Ag2GaBSe4 (No. 82)
functional: hybrid DFT (HSE06)
calculated least direct gap: 1.93 eV